| crystal | space group | case | method | workfunction [eV] |
|---|---|---|---|---|
| (010) VRuO₄ surface | Cmmm | 9.9 Å thick | DFT (LDA) | 6.43 |
| Sb₂SeTe₂ | - | bismuth atom occupying a selenium lattice site (Bi_Se) in a sheet, in-plane biaxial strain ε = +1.2%, substitution fraction 1/7 | DFT (PBE) | 4.84 |
| (100) PdPtSi₂ surface | Pmn2₁ | 7.1 Å thick | DFT (PBE) | 4.84 |
| (001) RhGe surface | Pnma | 6.5 Å thick | DFT (PBE) | 4.61 |